At the r²SCAN+D3(BJ)-ATM level, a (100)-oriented surface of orthorhombic Al₂As₃In (Pmn2₁, no. 31) (6.2 Å thick layer) shows a surface energy of 0.89 J/m2.

According to DFT (PBEsol), a (110)-oriented surface of tetragonal Co₂Sc₃Zn (P4/mmm, no. 123) (8.7 Å thick layer) has a surface energy of 1.61 J/m2.

At the r2SCAN meta-GGA level, a (001)-oriented surface of orthorhombic Nb₂Ti (Cmcm, no. 63) (11.9 Å thick layer) shows a surface energy of 2.02 J/m2.

At the MS-B86bl level, a (100)-oriented surface of tetragonal As₂CaRhRu (I-4m2, no. 119) (8.2 Å thick layer) (remark: doubtful: it includes the strain energy of another functional's geometry) shows a surface energy of 1.26 J/m2.

According to r2SCAN meta-GGA, a (001)-oriented surface of monoclinic AgInSn₃ (C2/m, no. 12) (11.6 Å thick layer) has a surface energy of 0.41 J/m2.

At the r2SCAN meta-GGA level, a (001)-oriented surface of monoclinic Ca₂GaPd₆ (C2/m, no. 12) (5.9 Å thick layer) shows a surface energy of 1.00 J/m2.

According to MACE-MPA-0 (machine-learned potential), a (11-20)-oriented surface of rhombohedral Ba₂CuNi (R3m, no. 160) (6.4 Å thick layer) has a surface energy of 0.41 J/m2.

At the SevenNet-l3i5 (machine-learned potential) level, a (10-10)-oriented surface of hexagonal Au₃Cu (P6₃/mmc, no. 194) (9.7 Å thick layer) shows a surface energy of 0.74 J/m2.

According to DFT (PBEsol), a (11-20)-oriented surface of trigonal C₄Hf₂SiZr (P3m1, no. 156) (8.7 Å thick layer) has a surface energy of 1.77 J/m2.

According to DFT-LDA, a (110)-oriented surface of monoclinic AgSnTe₃Y (P2₁/m, no. 11) (7.6 Å thick layer) (remark: doubtful: it includes the strain energy of another functional's geometry) has a surface energy of 0.46 J/m2.

At the r²SCAN+SOC level, a (001)-oriented surface of monoclinic In₃S₂Se₂ (C2/m, no. 12) (6.6 Å thick layer) (remark: doubtful: it includes the strain energy of another functional's geometry) shows a surface energy of 0.28 J/m2.

According to DFT-LDA, a (010)-oriented surface of monoclinic Be₂MgSe₃ (Cc, no. 9) (5.8 Å thick layer) (remark: doubtful: it includes the strain energy of another functional's geometry) has a surface energy of 0.77 J/m2.

According to r2SCAN meta-GGA, a (010)-oriented surface of orthorhombic cadmium telluride (Pbca, no. 61) (4.6 Å thick layer) has a surface energy of 0.17 J/m2.

According to DFT (PBEsol), the (100) surface of RuIr2Cu2Al4 (I-4m2) (8.1 Å film) has a surface energy of 0.51 J/m2.

According to r²SCAN+SOC, the (10-11) surface of Sc2Se (P63/mmc) (8.9 Å film) (remark: doubtful: it includes the strain energy of another functional's geometry) has a surface energy of 0.96 J/m2.

According to TM, a (001)-oriented surface of orthorhombic Al₈Co₂Fe (Immm, no. 71) (15.9 Å thick layer) (remark: not the ground state; doubtful: it includes the strain energy of another functional's geometry) has a surface energy of 2.21 J/m2.